{"formula": "PdTa5", "sg": "C2/m", "xc": "r2SCAN", "⟨d⟩ from the Pd site to its 14 NNs [Å]": 3.024}